DFT results

Compound & System & Theory & Remark & Nuclear quadrupole coupling constant C_Q of ⁷¹Ga [MHz] \\
\hline
low-density amorphous structure of InGaZnO$_4$ at 5.53 grams per cubic centimetre & Ga atom (bonded to 4 O; 3.86 Å from the defect) at an O vacancy holding two H (charge +2; as one H on metal and a hydroxyl; the missing O was bonded to 2 In, 1 Ga and 1 Zn; nearest metals Ga at 1.7 Å, Zn at 2.0 Å, In at 2.6 Å, In at 2.9 Å and Ga at 3.1 Å) & LAK on r2SCAN geometries & such values missed their lab check; a learned potential made the glass & -7.2 \\